diaspore-type ScHO₂, neutral H vacancy (V(H)), 32-atom cell
functional: GGA-PBE
remark: doubtful
maximum atom-resolved spin moment: 0.548 Bohr magnetons

ordered Ga₀.₂Al₀.₈P [Cm, no. 8], neutral Al vacancy (V(Al)) (site 3 of 4), 30-atom cell
functional: r2SCAN+D3(BJ)
maximum atom-resolved spin moment: 0.260 Bohr magnetons

CrLiSSe(11-20) surface [R3m, no. 160], 5.4 Å film
functional: vdW-DF-cx
maximum atom-resolved spin moment: 3.187 Bohr magnetons

SnCdF₆ [R-3, no. 148], neutral Cd antisite on the Sn site (Cd(Sn)), under +1.2% of biaxial strain in the (0001) plane, 32-atom cell
functional: GGA-PBEsol
maximum atom-resolved spin moment: 0.285 Bohr magnetons